(101) surface of α-cristobalite SiO₂ with a single-silanol density of 4.9 nm⁻², Al atom (in C2H6Al; bonded to H and C, and to 2 O of the surface) of the adsorbed product of the step O-AlEt2* → O-AlHEt* + CH2=CH2 (earlier: AlEt3 monomer binds at O-H and loses Et as C2H6), surface concentration Γ = 0.61 nm⁻²
functional: r²SCAN on r²SCAN+rVV10 geometries
remark: the product may have lower forms
Bader charge of Al (ground state): 2.35 e
Bader charge of Al (with the core hole, counting its charge): 2.52 e
adsorbate's gain of Bader electrons with the core hole (which overstates the charge transfer): 0.26

SiCl₃CH₂CHCH₂* → SiCl₂CH₂CHCH₂* + Cl* on the Ni/Si-terminated NiSi(010) surface (lattice parameters b < a < c)
functional: harmonic transition-state theory on rev-vdW-DF2
remark: this method missed its lab check on barriers; the saddle is mainly another motion than the bond's breaking
log10 of the forward rate constant in s⁻¹ (200 °C): 7.4
log10 of the forward rate constant in s⁻¹ (300 °C): 8.2
log10 of the forward rate constant in s⁻¹ (400 °C): 8.8
log10 of the backward rate constant in s⁻¹ (300 °C, per site at unit coverages): -1.2
log10 of the reaction probability per collision from the gas (300 °C): 0.0

gaseous Mg(tBu)Cl, name: (tert-butyl)chloromagnesium
functional: binary-encounter-Bethe (BEB) theory on G0W0 levels//ωB97X-D3(BJ)
remark: not checked against measurements
electron energy at the peak of the ionization cross section: 66 eV

bulk LaCl3 in P63/m, etch reaction LaCl3(s) + 2 H(Me2amd)(g) → LaCl(Me2amd)2(g) + 2 HCl(g) (Me2amd = N,N'-dimethylacetamidinate)
functional: ωB97M-V//r²SCAN+rVV10
remark: only r2SCAN+rVV10 has a lab check's verdict
overall reaction energy per atom removed: 4.47 eV

amorphous In-Ga-O with In:Ga = 2:1, Ga atom (bonded to 4 O; to 5 O without the defect; 2.26 Å from the defect) at interstitial H (charge -1; as a hydroxyl; nearest metals Ga at 2.3 Å, In at 2.4 Å, In at 2.5 Å, In at 2.7 Å and In at 2.8 Å)
functional: r²SCAN
remark: not checked against measurements; a learned potential made the glass; it may ionize in a larger cell; metals trap two of the electrons, and in HSE06 such forms are almost never as stable as charge +1; without the cell's charged background, about 0.2 eV higher per unit of positive charge; with the core hole its sign may differ
initial-state Ga 1s binding-energy shift (relative to its element's mean in the defect-free film): 0.20 eV
initial-state Ga 1s binding-energy shift (relative to the same atom without the defect): -0.05 eV

reaction Mo((CH3)3CN)2(N(CH3)2)2* → Mo((CH3)3CN)2(N(CH3)2)* + N(CH3)2* on Si-terminated tetragonal MoSi2(112) precovered with 3.6 I per nm², in-plane cell area 1.65 nm²
functional: harmonic transition-state theory on r²SCAN+rVV10//rev-vdW-DF2
remark: the same calculation in rev-vdW-DF2 missed its lab check on clean surfaces' barriers; no saddle was found on the path; may be too fast, as any rise to the separated fragments isn't counted
log10 of the forward rate constant in s⁻¹ (200 °C): 3.1
log10 of the forward rate constant in s⁻¹ (300 °C): 5.0
log10 of the forward rate constant in s⁻¹ (400 °C): 6.4

amorphous InGaZnO4 with 6.9 OH per nm², band of the bend of OH bonded to Ga and In (mixed with the Si-O stretch of O bonded to Ga and Si; one mode per cell) at the reacting site after the step O-H* + O-SiH3* → (O)2SiH2* + H2 (earlier: SiH3(NiPr2) binds at O-H and loses NiPr2 as HNiPr2), 1.2 nm² cell
functional: GGA-PBEsol
remark: such values missed their lab check in r2SCAN+rVV10; one small patch, and a learned potential made the glass; the product may have lower forms
harmonic wavenumber: 927 cm-1

insertion channel of the gas-phase SiHCl + HfF₄ reaction leading to Hf(SiHClF)F₃
functional: ωB97X-D3(BJ)
remark: an atom bridges the metal and another atom in the product
Hirshfeld charge on the Hf in the product: 0.80 e
Hirshfeld charge on the Si in the product: 0.29 e